DFT results

| crystal | theory | remark | work of separation [J/m²] |
|---|---|---|---|
| hexagonal Co (10-10) on a BiOBr (001) substrate | r²SCAN+rVV10 | this method failed a lab check: work of separation | 0.608 |